DFT results

With r2SCAN meta-GGA, we obtain for LiUNbO$_{6}$ (space group P2$_{1}$/c) an electrons per atom (filled shells, O 2p) of 4.6 and a band centre from the valence band top (filled shells, O 2p) of -2.20 eV.